DFT results

crystal, space group, system, theory, remark, result
MgCd2Zn3O6, P3m1, -, MACE-MPA-0 (machine-learned potential), -, B0 104 GPa
monoclinic InGaAlAs3, Cm, -, LDA, -, a-axis lattice constant 15.10 angstrom; lattice parameter b 4.046 angstrom; c-axis length 9.694 angstrom
Ni3Al5, C2/m, -, r2SCAN, doubtful: it includes the strain energy of another functional's geometry, formation enthalpy -0.33 eV per atom
corundum-type In2O3(10-11) surface, R-3c, 6.9 Å film, PBE, -, mean NN distance 2.128 angstrom; extent of the slab's atomic coordinates along the surface normal 4.763 angstrom; shortest interatomic distance d_min 2.079 angstrom
trigonal CaMg2Sb2(10-11) surface, P-3m1, 14.2 Å film, PBE+D3, -, VBM depth below vacuum 4.89 eV
MnZnAl4Te8, P1, "neutral Al vacancy (site 2 of 2), 28-atom cell, from the pure elements", r2SCAN, doubtful: it includes the strain energy of another functional's geometry, defect formation enthalpy ΔHf 3.10 eV
trigonal Ge5S7Se3, P3m1, "tellurium dopant on a selenium site (site 2 of 3), 1 in 12", PBE+D3(BJ), doubtful, c-axis length 29.29 angstrom
tetragonal BaNi2P2(100) surface, I4/mmm, 7.9 Å film, LDA, -, D(E) averaged from about 0.2 eV below to about 0.2 eV above EF 0.840 states/eV per atom